DFT results

1. an O vacancy near the interface of monoclinic HfO2(001) on amorphous SiO2, 5.9 Å into the monoclinic HfO2 from interface 2, at a site bonded to 3 Hf: HSE (remark: one site in one model; this method missed its lab check) vertical level above valence band of monoclinic HfO2 (charge 0 to -1) 6.11 eV, relaxation energy after the vertical transition (charge 0 to -1) 0.71 eV, vertical level above valence band of monoclinic HfO2 (charge -1 to 0) 4.43 eV, relaxation energy after the vertical transition (charge -1 to 0) 0.98 eV, mass-weighted displacement ΔQ between the charge states (0/-1) 3.1 amu^½ Å